Computed values

## O vacancy with added Cl near the interface of SiO2 on Si0.75Ge0.25(001) strained to Si, Si0.75Ge0.25 side of interface 1, d = 0.3 Å
HSE06 hybrid DFT results
remark: one site in one model; not checked against measurements
ΔE_rxn for passivation at E_F = (E_C + E_V)/2 of Si0.75Ge0.25 (molecular Cl2 reservoir, negative = exothermic): -1.29 eV
passivation energy using HCl, liberating 1/2 H2, negative when exothermic, with E_F at gap centre of Si0.75Ge0.25: -0.31 eV

## zinc-blende InAs in F-43m, Sn on As's site, charge +1, 2 unpaired electrons, no free-carrier scattering, 1e20 defects/cm³, 300 K, relaxation-time approximation
r²SCAN + T-matrix and Boltzmann transport results
remark: this method missed its lab check on dopants that give free carriers; the defect's scattering is probably a little low; leaves out scattering by the defect's spin or reorientation; rough, as its electronic state depends on the k-points; the host's gap nearly or wholly closes in this functional; sensitive to a small gap between the defect's levels
frequency at which the cumulative κ_L reaches 50% of its total: 0.82 THz
phonon MFP Λ at κ_cum/κ_L = 50%: 380 nm

## rutile tin dioxide in P4_2/mnm, P_O, charge state +3, off-site P (interstitial–vacancy-like), free-carrier scattering neglected, defect concentration 1×10²⁰ cm⁻³, 300 K, RTA
PBEsol (partly with r²SCAN force constants) + T-matrix and Boltzmann transport results
remark: the same calculation in r2SCAN missed its lab check on dopants that give free carriers; the defect's scattering is probably a little low
frequency at which the cumulative κ_L reaches 50% of its total: 2.7 THz
phonon MFP Λ at κ_cum/κ_L = 50%: 20 nm

## wurtzite Al0.67Sc0.33N(0001) film sandwiched between two Mo(110) electrodes under short-circuit boundary conditions, 8 cation planes thick, ordered alloy with zigzag chains of the rarer cation, bcc Mo strained to fit the film, single domain, with 1/3 F added for each outermost cation at its top interface, polarized toward the top interface, at the interface that the polarization points away from
r²SCAN+rVV10 results
remark: not checked against measurements
distance between the film's outermost cation plane and the first electrode plane: 2.55 angstrom
out-of-plane buckling of the electrode's atomic layer adjacent to the film: 0.29 angstrom
Bader charge per unit area of the electrode half nearer the interface: 3.37 e/nm²
average atoms-in-molecules (AIM) charge q(N) of the film's outermost nitrogen: -2.01 e
maximum protrusion of film nitrogen beyond the film's outermost cations: 0.87 angstrom

## cubic Y2O3 in Ia-3, Si on Y's site, on the Y site with 6 O neighbours at a mean 2.28 Å, net spin 1 μB at charge 0 and 0 μB at charge -1, in a metastable form at charge 0
HSE06 hybrid DFT results
remark: it has rearranged away from the named sites; one charge is never the lowest (negative U)
(0/1-) thermodynamic transition level above the valence band edge: 3.75 eV
(0/1-) thermodynamic transition level below the conduction band edge: 1.91 eV

## reaction Ru(C6H6)(chd)* → Ru(cyclo[CH2CHCHCHCHCH])(C6H6)* + H* on Ru(10-15) precovered with 5.9 NH per nm², 1.69 nm² cell, chd: 1,3-cyclohexadiene
harmonic transition-state theory on rev-vdW-DF2 results
remark: this method missed its lab check on clean surfaces' barriers; the barrier may be far too high, as the path may not begin at the reactant's lowest pose; the layer rearranges into a higher form than its reference, and a lower one may exist; the search may have missed a lower arrangement of the layer; DFT didn't follow the whole path; may be too fast, as any rise to the separated fragments isn't counted
decadic logarithm of the reactive sticking coefficient at 300 °C in the absence of blocking by the layer: 0.0

## ZnTe (F-43m) with I on 6.25% of the Te sites (1.1×10²¹ cm⁻³), periodic array of neutral dopants, at the undoped r2SCAN+rVV10 lattice, no spin-orbit coupling
r2SCAN meta-GGA results
remark: the same calculation in HSE06 missed its lab check; the sampled k-points may miss some valleys
Fermi level position above the VBM: 2.572 eV
absorption-edge blueshift: 0.796 eV
electron conductivity effective mass: 0.292 m_0
bare plasma energy: 2.29 eV

## wurtzite gallium nitride, N_i-Sn_Ga complex, ground-state structure at each charge state q
HSE06 hybrid DFT results
remark: the pair may not be bound; not checked against measurements
P_min (q = +2, E_F at VBM), lowest principal value of the elastic dipole tensor P_ij (P > 0 for expansion): 17.6 eV
intermediate principal value of the elastic dipole tensor (positive = expansive) for charge state +2, Fermi level at the VBM: 25.0 eV
largest elastic dipole eigenvalue at charge +2, Fermi energy at the valence-band maximum (positive if the lattice expands): 32.9 eV

## homogeneous gas reaction in which MoOCl3 and SiH2Cl2 swap ligands to yield MoH(O)Cl2 and SiHCl3
r²SCAN-D4//ωB97X-D3(BJ) results
remark: not checked against measurements
enthalpy of the doublet transition state relative to the separated reactants at 298 K: 42.7 kJ mol⁻¹

## cubic copper in Fm-3m, cleavage through a sheet of Mn on Cu sites in the (111) plane, 1 Mn per 3 primitive in-plane unit cells (planar density 6.03 × 10¹⁴ cm⁻²), electrically neutral cell, fracture plane between layers initially 2.06 Å apart
r2SCAN meta-GGA results
maximum local magnetic moment at a rigid opening of 2.2 Å: 3.89 μ_B
largest magnetic moment on any atom after complete rigid separation: 3.90 μ_B

## reaction Ir(EtCp)(cod)(g) + 1/2 CH3OH(g) → Ir(s) + cod(g) + EtCpH(g) + 1/2 HCHO(g), EtCpH: 1-ethylcyclopentadiene, cod: 1,5-cyclooctadiene
CCSD(T) with measured sublimation enthalpies results
reaction enthalpy at 298 K: 0.96 eV

## dissociation of adsorbed Al(CH3CH(CH2)CH3)(cyclopentadienyl) into adsorbed Al(CH3CH(CH2)CH3) and adsorbed cyclopentadienyl on the Al-terminated (100) surface of NiAl
rev-vdW-DF2 results
remark: this method missed its lab check; an adsorbate's ring lies on the surface, and has nearly left its metal; no saddle, as the path falls straight to the products
E_a along the proposed path (from the adsorbed reactant): 0.25 eV

## 4H-SiC(0001), with one OH on each top Si atom, ordered monolayer of the aminosilane C10H12F5NSi (O-H* + R-SiMe2(NMe2) → O-SiMe2R* + HNMe2, R = pentafluorophenyl)
rev-vdW-DF2 results
remark: this kind of calculation missed its lab check; on the hexagonally stacked one of this polytype's two terraces
surface density that minimises the energy per adsorbed molecule (2.04, 2.44 and 3.05 compared): 2.04 molecules/nm²

## β-silicon nitride in P6_3/m, Mg_Si-Hf_Si complex, spin magnetic moments of 0 and 1 μB in charge states 0 and -1, respectively
r2SCAN meta-GGA results
remark: such energies were too low in their lab check
vertical emission energy for radiative electron capture at charge state 0: 1.49 eV
vertical photoionization energy for hole emission from charge state 0: 3.50 eV

## OH-terminated m-HfO2(001) (7.6 bridging OH nm⁻²), F atom (in F5Mo; bonded to Mo; accepting an H bond from O; one of 4 alike) of reacted MoF6 (split into F5MoO (with O from the slab, on Hf) and F (on Hf)), coverage 0.95 × 10¹⁴ cm⁻²
r²SCAN ΔSCF on r²SCAN+rVV10 geometries results
remark: not checked against measurements; other products may be lower
F 1s binding energy minus that of F bonded to Mo in gaseous MoF6: -2.47 eV
initial-state term of ΔE_B(F 1s) relative to F attached to Mo in MoF6 gas: -1.61 eV
electronic relaxation part of the fluorine 1s XPS shift, referenced to F attached to Mo in MoF6 vapour: -0.86 eV

## the reaction HCOOH* → COOH* + H* on Mo(321) precovered with 3.6 N(CH3)2 per nm², 1.11 nm² cell
harmonic transition-state theory on rev-vdW-DF2 results
remark: this method missed its lab check on clean surfaces' barriers; any barrier to entering the layer is left out
decadic logarithm of the reactive sticking coefficient at 300 °C in the absence of blocking by the layer: 0.0

## HfO2 in the antipolar Pbca structure with a cation-site Ti doping level of 12.5%, epitaxial constraint: polar phase (111), biaxial strain 0%, orientation of lowest energy for this phase, 1 SQS, Hf28Ti4O64
r2SCAN meta-GGA results
remark: not checked against measurements
shortest cell edge in the pseudocubic setting: 4.974 angstrom
intermediate pseudocubic lattice parameter: 5.034 angstrom
longest pseudocubic lattice parameter: 5.214 angstrom

## InN(0001) with H background coverage around the reaction site, reaction SiH4(g) + NH2* → NH(SiH3)* + H2(g) (exchange with a surface group; the molecule's Si atom gives one of its own H atoms to the leaving group, and takes the surface's) at a surface In atom, fractional H surface coverage 0.75, In-H at a neighbouring site, slab supercell with 1.30 nm² surface area per side
rev-vdW-DF2//r²SCAN+rVV10 results
remark: not checked against measurements; the surface rearranged as it relaxed
ΔE_rxn from the separated reactants to the separated products: -0.23 eV

## tetragonal Al3Ru2 in I4/mmm, tungsten diffusion by exchange with a vacancy, Al-site substitutional–vacancy pair, vacancy also on the Al site
optB86b-vdW on r²SCAN geometries results
remark: not checked against measurements
solute–vacancy binding energy (positive = attractive): 0.23 eV

## ZnInGaO4 in R3m, Sr on In's site, ordered model, charge -1
PBEsol (partly with r²SCAN force constants) + T-matrix results
remark: not checked against measurements; the defect's scattering is probably a little low; a charged defect's resonance can depend on the cell's size; the real, disordered material conducts heat much less well
minimum resonant phonon-scattering frequency, sharp or broad, from the phase shifts δ(ω): 1.9 THz

## substitutional Na on the W site in amorphous W64B20N16, sample mean, one value per site
RPBE on r²SCAN geometries results
remark: not checked against measurements; a learned potential made the glass; only 2 sites gave a value; sites were chosen for an easy hop of the host's atom
binding energy to a neighboring W vacancy (positive = attractive): 0.80 eV

## single interstitial Hf atom in a-Ti38B25N37, optimized from starting points in the largest free-volume pockets, avg. over sites
r2SCAN meta-GGA results
remark: this method missed its lab check; a learned potential made the glass; some hops don't start from their lowest state; single hops understate the barrier to diffusion
lowest barrier for a single hop: 1.90 eV
E_sol at the saddle point of the easiest hop, referenced to bulk Hf: 0.63 eV

## Si-substituted cubic BN (F-43m) ([Si] = 5.3×10²¹ cm⁻³, 6.25% of N sites), periodic doping, neutral charge state, lattice vectors held at pristine r2SCAN values, -43m symmetry at the dopant, SOC off
r2SCAN meta-GGA results
remark: not checked against measurements; another form is close in energy, and other methods may prefer it; its carriers are neither clearly free nor bound
total moment μ_tot per dopant: 0.99 μ_B
local magnetization on Si: 0.21 μ_B
moment carried by the atoms neighbouring silicon: 0.27 μ_B

## C in Fd-3m, Mg on C's site next to Sn on C's site, charge +2, spin 1, about C3v symmetry, nucleus: C with 4 C at 1.51 to 1.56 Å, 1.51 Å from the atom with the most spin, mean of 6 alike
DD-PBE0 on HSE06 geometries results
remark: probably depends on the cell's size
A_iso(¹³C): -3.65 MHz
dipolar part of the ¹³C hyperfine interaction, (A∥ − A_iso)/2: 1.14 MHz
N↑ − N↓ in the atom's Voronoi cell: 0.012 electrons

## monoclinic gallium oxide, Se_O, charge +3, spin 1/2, on the O site with 3 Ga at a mean 1.91 Å, about C1 symmetry, nucleus: Ga with 5 O at 1.89 to 2.03 Å and 1 Se at 2.63 Å, 2.63 Å from the atom with the most spin
PBEsol on HSE06 geometries results
remark: this charge is never the stable one; the isotropic part lacks core polarization
⁶⁹Ga isotropic hyperfine coupling: -0.53 MHz
⁶⁹Ga anisotropic hyperfine parameter b (A∥ = a + 2b): 6.29 MHz

## gaseous GaCl2(NSi2H6), name: dichloro(disilylamido)gallium
G0W0@ωB97X-D3(BJ)//ωB97X-D3(BJ) results
remark: not checked against measurements
IE of occupied level 2, numbered from the top with degenerate levels merged: 11.8 eV
IE of occupied level 3, numbered from the top with degenerate levels merged: 12.0 eV
IE of occupied level 4, numbered from the top with degenerate levels merged: 12.1 eV
IE of occupied level 5, numbered from the top with degenerate levels merged: 12.5 eV
IE of occupied level 6, numbered from the top with degenerate levels merged: 12.6 eV
IE of occupied level 7, numbered from the top with degenerate levels merged: 12.8 eV

## Ag in Fm-3m, Mn migration by the vacancy mechanism, path: the lowest for long-range travel, on Ag's site, paired with a vacancy of Ag
DFT (PBEsol) results
migration barrier E_m: 0.75 eV

## gaseous IrCp(CO)(thf), name: carbonyl(cyclopentadienyl)(tetrahydrofuran)iridium
binary-encounter-Bethe (BEB) theory on G0W0 levels//ωB97X-D3(BJ) results
remark: not checked against measurements
peak total electron-impact ionisation cross-section: 37.3 Å²
incident electron energy at maximum ionization cross section: 73 eV

## Ru24W36C40 in amorphous form, melt-and-quench method
DFT (PBEsol) results
remark: some light atoms bonded to each other; not fully relaxed; a learned potential made the glass
typical Ru–Ru NN distance: 2.69 angstrom
typical Ru→W NN distance: 2.66 angstrom
typical Ru→C NN distance: 2.04 angstrom
typical W–W NN distance: 2.77 angstrom
typical W→C NN distance: 2.07 angstrom
typical C–C NN distance: 2.76 angstrom

## a single Ge adatom on Zr(0001)
transition-state theory on PBEsol results
remark: the same calculation in r2SCAN+rVV10 missed its lab check on barriers
k_hop per path along the easiest direction (T = 25 °C): 2.1e+10 s⁻¹
k_hop per path along the easiest direction (T = 100 °C): 5.9e+10 s⁻¹

## monoclinic zirconia in P2_1/c, Mg_Zr-Cl_O complex, charge 0, spin 1/2, on the O site with 3 Zr at a mean 2.09 Å, about C1 symmetry, nucleus: Cl with 1 Mg at 2.34 Å, 3 Zr at 2.49 to 3.26 Å and 1 O at 2.50 Å, part of the defect, 2.5 Å from the atom with the most spin
r²SCAN on HSE06 geometries results
remark: this charge is never the stable one; the isotropic part lacks core polarization; in a test radical the isotropic part was over 25% off the all-electron value
isotropic part of the ³⁵Cl hyperfine interaction: 47.8 MHz
A_aniso(³⁵Cl) (A∥ = A_iso + 2A_aniso): 21.6 MHz

## clean (100) surface of TiN, Si atom (bonded to Ti of the surface) of intact adsorbed SiI4, coverage 0.86 × 10¹⁴ cm⁻²
r²SCAN ΔSCF on r²SCAN+rVV10 geometries results
remark: its lab check passed, but had no case like this; partly dissociated, with a bond stretched by over 18%; at best metastable, as a reacted form is lower
Si 2p3/2 BE (vs. E_F, one-point calibration to experiment): 99.37 eV